First-principles data

plasma-free ALD of iridium on the (211) face of iridium (first pulse Ir(MeCp)(1,5-cyclooctadiene), second pulse H2) (doses: 10 Pa for 2 s then 100 Pa for 10 s, with 5 s purges, cod: 1,5-cyclooctadiene) was studied in a mean-field microkinetic model on rev-vdW-DF2 (worse than guessing on published processes) (remark: this model missed its lab check; every site acts as a step edge in the model; the precursor already loosens a ligand as it lands; the model has no sink for the precursor's carbon, so any that stays limits growth; self-limited growth), where its net Ir growth per cycle (400 °C) equals 1.4 atoms/nm².
Within a mean-field microkinetic model on optB88-vdW//rev-vdW-DF2 (worse than guessing on published processes), thermal ALD of IrSi on Si-terminated IrSi(011) (axes b < a < c) from Ir(EtCp)(cod), then SiH3Cl (doses: 10 Pa for 2 s then 100 Pa for 10 s, with 5 s purges, cod: 1,5-cyclooctadiene) (remark: this model missed its lab check; growth from the precursor alone may be false; the model has no sink for the precursor's carbon, so any that stays limits growth; some by-products' volatility is assumed; no growth of IrSi, with solid SiC favoured; that may be false, as this functional puts deposition too far uphill) is found to have a net Ir growth per cycle (200 °C) of 0.00 atoms/nm² and a net Si growth per cycle (200 °C) of 0.00 atoms/nm².